Calculations on cyclo-[CH₂CH₂CH₂CHCH] on Al-terminated RuAl(100) with optB88-vdW//rev-vdW-DF2 (remark: the same calculation in rev-vdW-DF2 missed its lab check on binding energies) yield a harmonic free energy of adsorption at 10 Pa (200 °C) of 0.18 eV, a harmonic free energy of adsorption at 10 Pa (300 °C) of 0.46 eV and a harmonic free energy of adsorption at 10 Pa (400 °C) of 0.74 eV.

Calculations on Cl occupying the oxygen site in amorphous 4:2:3 In-Ga-Zn oxide (charge -1, as a chloride ion, with two electrons trapped near it, with Cl bonded to In at 2.51 Å, In at 2.53 Å) with r2SCAN (remark: a learned potential made the glass; in a larger cell the conduction band may take its electrons) yield a highest harmonic wavenumber of the defect's atoms, with the host held of 266 cm-1 and a Bader charge of that Cl of -0.64 e.

Calculations on a pair of neutral W and Ir atoms in vacuum (zero of energy at infinitely separated atoms, lowest electronic state obtained) with scalar-relativistic LDA (remark: not checked against measurements; lacks spin-orbit coupling, which matters here) yield an interaction energy (1.1 Å apart) of 167.5 eV, an interaction energy (1.2 Å apart) of 99.02 eV, an interaction energy (1.3 Å apart) of 56.83 eV, an interaction energy (1.4 Å apart) of 30.69 eV, an interaction energy (1.5 Å apart) of 14.60 eV and an interaction energy (1.6 Å apart) of 4.779 eV.

Calculations on the gas-phase ion-pair formation e⁻ + FeBr(CO)4 → Fe(CO)4⁺ + Br⁻ + e⁻ with ωB97M-V//ωB97X-D3(BJ) (remark: not checked against measurements; a ground state's spin is unsure) yield a thermochemical threshold energy at 0 K of 6.42 eV.

With optB88-vdW//r2SCAN+rVV10, we obtain for phenylphosphonic acid adsorbed on clean Ru(0001) surface (1.01 nm² supercell) (remark: not checked against measurements) a molecular adsorption energy (negative if bound) of -3.03 eV.

With LAK + Landauer transport, we obtain for the contact between two (001) faces of C54-phase TiSi₂ with 6.8 interfacial carbon atoms per square nanometer (stack reads bottom to top, no relative rotation of close-packed rows, lattice constants a < b < c) (remark: the same calculation in r2SCAN missed its lab check on sharp joins of pure metals; an idealized interface; a lower structure may exist) a specific resistance of 2.88 fΩ m², a mean electron reflection probability of 61.0 % and a Landauer conductance per area of 0.2119 ×10¹⁵ S/m².

With ωB97M-V//r2SCAN+rVV10, we obtain for the reaction Zr(OCH3)* + 3 F* → Zr vacancy + ZrF3(OCH3)(g) at a top Zr atom (originally bonded to 6 F) on β-ZrF₄(1̄11) surface (1.80 nm² surface cell) (remark: not checked against measurements) a desorption energy of the etch product of 3.01 eV.

With r2SCAN+rVV10, we obtain for the 180° domain wall parallel to (101̄0) in Ga₀.₇₅₀In₀.₂₅₀N (wurtzite, P6_3mc) (zigzag inversion domain wall IDB*, one random distribution of the alloying elements, 216 sites in the model) a lattice constant a (of a single domain) of 3.266 Å and a lattice constant c (of a single domain) of 5.303 Å.

Calculations on the gas-phase dissociative electron attachment e⁻ + InCl2(StBu) → InCl(StBu)⁻ + Cl with ωB97M-V//ωB97X-D3(BJ) (remark: not checked against measurements) yield a thermochemical threshold energy at 0 K of 1.02 eV.

Calculations on YCl₃ + Al(CH₃)₃ → Y(CH₃)Cl₂ + Al(CH₃)₂Cl (gas-phase ligand exchange) with collision-limit rate theory on CCSD(T)//ωB97X-D3(BJ) (remark: not checked against measurements; no saddle was found, and the real rate may be far lower; the pair may be trapped as a complex) yield a log10 of an upper bound on the rate constant in cm³ molecule⁻¹ s⁻¹ (100 °C, high-pressure limit) of -17.0, a log10 of an upper bound on the rate constant in cm³ molecule⁻¹ s⁻¹ (200 °C, high-pressure limit) of -15.0, a log10 of an upper bound on the rate constant in cm³ molecule⁻¹ s⁻¹ (300 °C, high-pressure limit) of -13.7 and a log10 of an upper bound on the rate constant in cm³ molecule⁻¹ s⁻¹ (400 °C, high-pressure limit) of -12.8.

Calculations on the fragmentation of an isolated W(OH)₄ molecule into W(OH)₃⁻ and OH upon electron attachment with r2SCAN-D4//ωB97X-D3(BJ) (remark: not checked against measurements) yield a thermochemical threshold energy at 0 K of 3.64 eV.

With transition-state theory on rev-vdW-DF2//r2SCAN+rVV10, we obtain for the reaction [C4H9S]* + WF6 → F* + [C4H9S]WF5 at a full inhibitor layer of butanethiol (bound by BuSH → C4H9S* + ½ H2; 5.6 per nm²), less one molecule per cell, on clean TiN(100) surface (in-plane cell area 1.78 nm², pressure of the gas 10 Pa) (remark: not checked against measurements; an unconfirmed saddle; the reference layer relaxed to a lower form; with estimated vibrations) a Arrhenius activation energy of the reaction from the adsorbed state (400 °C) of 0.72 eV, a log10 of the rate constant of the reaction from the adsorbed state in s⁻¹ (400 °C) of 5.4 and a log10 of the reaction probability per collision (400 °C) of -7.6.